NaSr2LaSe4 [P2/m], (001)-plane biaxial strain: -1% by M06-SX → calculated smallest direct gap 2.436 eV